TaMoSe4 in P-6m2, Te substituting for Se (next to 3 Ta), 1 in 16
functional: PBE+D3(BJ)
remark: doubtful
DOS near E_F (about ±0.4 eV): 0.369 states/eV per atom

ScCdInO4 in R3m, (11-20) surface, 6.8 Å film
functional: PBE0
calculated energy gap: 3.88 eV

Co6 Ge4 Mg1 Si2 in #187
functional: PBEsol
density ρ: 7.533 g/cm³
mean nearest-neighbor separation: 2.385 Å
lattice constant a: 4.952 Å
lattice constant c: 7.521 Å
mean Ge–neighbor distance (6 nearest neighbors): 2.451 Å
mean Si–neighbor distance (6 nearest neighbors): 2.362 Å

Mo1 Se1 Te1 in #186
functional: r2SCAN+rVV10
remark: doubtful: it includes the strain energy of another functional's geometry
ΔE_f: -0.50 eV/atom

I1 In1 in #63, 2D slab, 3 layers
functional: rev-vdW-DF2
E_vac − E_VBM: 4.91 eV

Mg1 O3 Si1(100) surface in #12, 15.6 Å film
functional: PBE
calculated direct band gap: 3.217 eV
expt.: bulk Mg1 O3 Si1 (enstatite, Pbca): band gap = 8.8 eV (300 K, normal-incidence specular reflectance)

Bi1 Cd1 P1 Sn1(11-20) surface in #160, 8.9 Å film
functional: PBE
E_vac − E_VBM: 4.68 eV

zircon-type BNbO4(110) surface, 6.7 Å film
functional: PBE
mean nearest-neighbor separation: 1.579 Å
slab thickness between the outermost nuclei: 6.212 Å
separation of the closest pair of atoms: 1.470 Å